Calculated properties

With GGA-PBEsol, we obtain for GaAlSb₂ (space group P3m1) a shear modulus (Hill average) of 29.28 GPa, a Young's modulus (Hill average) of 74.12 GPa, an elastic constant C11 of 96.13 GPa, an elastic constant C12 of 35.10 GPa and an elastic constant C13 of 24.99 GPa.
With GGA-PBEsol, we obtain for HfZr₂TiO₈ (space group C222) (+3% biaxial strain in the (001) plane, other dimensions held) a mean electron mass of 0.96 electron masses.
With GGA-PBEsol, we obtain for InBa₂NbO₆ (space group P4/mmm) a density of 6.742 g/cm³, a mean distance to the nearest neighbour of 2.174 Å, a lattice constant a of 4.122 Å, a lattice constant c of 8.384 Å and a mean distance from the Ba site to its 12 nearest neighbours of 2.939 Å.
Calculations on CrCoB₈ (space group C2/m) with PET-OMat-S (machine-learned potential) yield a lowest optical phonon at the zone centre (negative if imaginary) of 206.3 cm⁻¹.
With GGA-PBEsol, we obtain for Zn₂SeTe (space group R3m) a lowest optical phonon at the zone centre (negative if imaginary) of 45.16 cm⁻¹.
Calculations on InGa3SeS3 (space group P3m1) (-0.8% biaxial strain in the (0001) plane) with optB88-vdW yield an energy relative to the unstrained cell of 0.968 meV/atom and a mean in-plane stress, positive in tension of -0.833 GPa.
Calculations on Cd₂AsH (space group P4/mmm) with PET-OMAD-S (machine-learned potential) yield a bulk modulus of 71 GPa.
With TPSS, we obtain for Cd5SeTe4 (space group Imm2) a hole mass (harmonic mean over directions) of 0.183 m_e.